When gaseous NHBr⁻ (in loosely held pieces, anion of: bromohydridonitrogen) is calculated with ωB97M-V//ωB97X-D3(BJ), the multiplicity of the most stable spin state is 3.